Computed values

Q: What does r2SCAN give for ScNiSi (Pnma)?
A: The total magnetic moment per atom is 0.0 Bohr magnetons per atom.

Q: What does r2SCAN+rVV10 give for GeIr2O6 (C2/m)?
A: The total magnetic moment per atom is 0.0 Bohr magnetons per atom.

Task: estimate the r2SCAN result for Ce2WC2 (P42/mnm, tetragonal) (remark: the magnetic order is undecided).
Answer: total magnetic moment per atom 0.0 Bohr magnetons per atom

Task: estimate the HSE06+D3 result for SrSbS2F (P4/nmm, tetragonal).
Answer: total magnetic moment per atom 0.0 Bohr magnetons per atom

Q: What does r2SCAN+rVV10 give for LiCN (lithium cyanide) (Pnma, orthorhombic)?
A: The total magnetic moment per atom is 0.0 Bohr magnetons per atom.

Q: What does r2SCAN give for NaAlSe2 (I4/mcm, tetragonal)?
A: The total magnetic moment per atom is 0.0 Bohr magnetons per atom.

Task: estimate the r2SCAN result for Mn13Si2 (P-1, triclinic) (remark: the magnetic order is undecided).
Answer: total magnetic moment per atom 0.0 Bohr magnetons per atom

Task: estimate the r2SCAN+rVV10 result for Sr8Bi5Br (I-4, tetragonal).
Answer: total magnetic moment per atom 0.0 Bohr magnetons per atom